First-principles data

r2SCAN meta-GGA predicts that γ-Ca2SiO4 (space group Pnma) has an energy of formation of -3.3 eV per atom. Experiment gives it a formation enthalpy of -539 kcal/mol (γ, single crystal, 298 K). r2SCAN+rVV10 gives Mo₂TeS₃ (space group P3m1) an energy of formation of -0.8 eV per atom. r2SCAN meta-GGA predicts that Rh₂Sn (space group Pnma) has an energy of formation of -0.4 eV per atom. r2SCAN meta-GGA gives LaRhTe (space group F4̄3m) an energy of formation of -1.3 eV per atom.